Task: estimate the DFT (r2SCAN) result for the Ti-on-Al substitutional defect at a CsCl-type NiAl Σ5 (210)[001] symmetric tilt CSL boundary (1.36 solute atoms/nm²) (remark: not checked against measurements).
Answer: segregation energy relative to the equivalent site in bulk NiAl (negative if bound), most stable site -0.67 eV